formula, symmetry, system, functional, remark, result, experiment
AlAu2Hf, Fm-3m, -, DFT (PBEsol), -, Poisson's ratio (Hill) 0.424; longitudinal sound velocity vl (polycrystalline) 3.686 km s⁻¹; polycrystalline shear wave velocity 1.336 km s⁻¹; Debye temperature from elastic constants 174.2 K, -
rock-salt HfC, Fm-3m, uniaxial strain ε = -3% along [001], PET-OMAD-S (machine-learned potential), -, lowest zone-center optical phonon frequency (negative if imaginary) 380.0 cm⁻¹, -
Al3P2N, Cmc21, -, r2SCAN meta-GGA, doubtful: it includes the strain energy of another functional's geometry, mixing energy relative to AlN and AlP in the P63mc structure 121.4 meV per atom, -
ZnSe, P63/mmc, -, DFT (PBEsol), -, density 6.466 g cm⁻³; mean nearest-neighbor separation 2.647 angstrom; lattice parameter along the a axis 3.754 angstrom; cell length c 6.075 angstrom; shortest Zn–X distance (X any atom) 2.647 angstrom, ZnSe (F-43m): density = 5.26 g/cm³ (300 K)